Simulation summary

[DD-RSH-CAM] inverse spinel Zn2SnO4 in #91, cobalt at an interstitial site (remark: a lower state may be missing; the guest may have taken a host atom's site; this method missed its lab check on levels): emission width at 300 K (electron capture at charge +3) = 0.71 eV
[DD-RSH-CAM] S3 Se1 Zn4 in #215, rhodium on the zinc site, an ordered alloy: emission width at 300 K (hole capture at charge -1) = 0.37 eV